DFT results

At the r2SCAN level, a near-interface Si dangling bond with one O and two Si back-bonds at SiO2-covered Si0.75Ge0.25(001) strained to Si (0.7 Å into the Si0.75Ge0.25 from interface 2, total charge +1, reaction: Si-F → bare Si + F in a nearby bond) (remark: one path at one site in one model; not checked against measurements) shows an EFS relative to neutral passivated site + hole at Si0.75Ge0.25 VBM of 1.97 eV.